With r²SCAN+rVV10, we obtain for C₈H₃₂Mg₂N₂O₂₄ (space group P1̄) a valence-band separation Ev1 − Ev2 of 0.19 eV.